Calculated properties

When IrRhGa<sub>4</sub> [P4/mmm] is calculated with PBEsol, the formation energy is -0.40 eV/atom.
When In<sub>2</sub>HfSe<sub>3</sub> [P2<sub>1</sub>/m] is calculated with SOGGA11-X, the computed smallest direct gap is 1.987 eV.
When Fe<sub>5</sub>Pt<sub>2</sub>PdNi<sub>2</sub> [P4/mmm] is calculated with PBEsol, the formation energy is -0.08 eV/atom.
We ran PBEsol on Na2InBiI6 [No. 146] (+1% biaxial strain in the (0001) plane) and found that its hole mass (harmonic mean over directions) is 0.388 m_e, its energy relative to the unstrained cell is 0.307 meV/atom and its mean in-plane stress, positive in tension is 0.141 GPa.
When BaPbRhGe<sub>2</sub> [I4mm] is calculated with r²SCAN, the density of states within about 0.2 eV of the Fermi level is 0.359 states/eV per atom.
We ran PBEsol on Bi<sub>2</sub>CN<sub>2</sub>O<sub>2</sub> [P-3m1] and found that its density is 7.515 g/cm³, its mean distance to the nearest neighbour is 1.842 Å, its lattice constant a is 3.897 Å, its lattice constant c is 8.233 Å and its mean distance from the Bi site to its 7 nearest neighbours is 2.470 Å.
We ran PBEsol on ordered AgCl<sub>0.5</sub>I<sub>0.5</sub> [P3m1] (under uniaxial strain of +0.5% in the [11-20] direction) and found that its lattice constant a is 4.384 Å, its lattice constant c is 7.049 Å, its density is 5.331 g/cm³, its mean distance to the nearest neighbour is 2.617 Å, its shortest distance from Ag to its first shell of neighbours is 2.550 Å and its longest distance from Ag to its first shell of neighbours is 2.779 Å.
We ran r²SCAN on Sc<sub>3</sub>IrZn<sub>2</sub> [I4/mmm] ((001) plane strained biaxially by +1%) and found that its computed band gap is 0.00 eV.
When CdGaSbSe [R3m] is calculated with r²SCAN, the computed smallest direct gap is 0.555 eV.
When CoAg<sub>2</sub>Al<sub>2</sub> [Imm2] is calculated with PBEsol, the volume is 14.6 Å³/atom.
We ran HSE12 on La<sub>2</sub>SnBr<sub>2</sub> [R-3m] ((0001) plane strained biaxially by -2%) and found that its computed band gap is 0.52 eV.
When ordered Cd<sub>0.5</sub>Hg<sub>0.5</sub>S<sub>0.25</sub>Te<sub>0.75</sub> [P3m1] ((0001) plane strained biaxially by +1%) is calculated with LDA, the volume is 31.4 Å³/atom.
When Y5Ti3N8 [I4/mmm] (C2/m order with 58% unlike pairs) is calculated with PBEsol, the transverse speed of sound in a polycrystal is 4.983 km/s and the elastic Debye temperature is 709.3 K.
When CuInSn<sub>6</sub> [R-3] (uniaxial [1-100] strain of -3.6%, laterally clamped) is calculated with PBEsol, the density of states within about 0.2 eV of the Fermi level is 0.469 states/eV per atom and the uniaxial stress, positive in tension is -3.247 GPa.
When Ir<sub>8</sub>AgAu [P2/m] is calculated with r2SCAN+SOC, the density of states within about 0.2 eV of the Fermi level is 0.830 states/eV per atom.
When Sr<sub>3</sub>Ta<sub>2</sub>ZrO<sub>9</sub> [P-3m1] is calculated with PBEsol, the volume is 13.3 Å³/atom.